HSEsol predicts that a sulfur dopant on a tellurium site (S_{Te}) in RuTe2Zr6 in P31m, trigonal (1 of 6 replaced) has a D(E) averaged from about 0.4 eV below to about 0.4 eV above EF of 0.535 states/eV per atom.
BLYP gives a scandium dopant on a strontium site (Sc_{Sr}) in Ca2IrLaSr in P4/mmm, tetragonal (16.7% Sc-doped) a D(E) averaged from about 0.4 eV below to about 0.4 eV above EF of 0.802 states/eV per atom.
r²SCAN predicts that a neutral gallium-on-aluminum antisite (Ga_{Al}) in AlCa2Ga in Cmcm, orthorhombic (simulation box of 32 atoms) has a D(E) averaged from about 0.4 eV below to about 0.4 eV above EF of 0.557 states/eV per atom.
SCAN+rVV10 gives Cu substituting for Ni (site 2 of 4) in PdNi7 in P4/mmm (14.3% Cu) a D(E) averaged from about 0.4 eV below to about 0.4 eV above EF of 1.085 states/eV per atom, a spin polarisation of the electronic states near the Fermi level of -69.96 %, a total magnetic moment per cell of 4.563 Bohr magnetons and a maximum spin magnetic moment on a single atom of 0.840 Bohr magnetons.
r2SCAN+rVV10 predicts that LaCo2BP in I4mm has a D(E) averaged from about 0.4 eV below to about 0.4 eV above EF of 0.560 states/eV per atom.
r2SCAN+SOC predicts that Ba2CuO4Zn in P4/mmm, tetragonal has a D(E) averaged from about 0.4 eV below to about 0.4 eV above EF of 0.095 states/eV per atom.
r²SCAN predicts that Os2U in P63/mmc, hexagonal has a D(E) averaged from about 0.4 eV below to about 0.4 eV above EF of 1.581 states/eV per atom.
r²SCAN gives a carbon dopant on an oxygen site (C_{O}) in rutile-type ruthenium dioxide (1 of 16 replaced) a D(E) averaged from about 0.4 eV below to about 0.4 eV above EF of 0.610 states/eV per atom.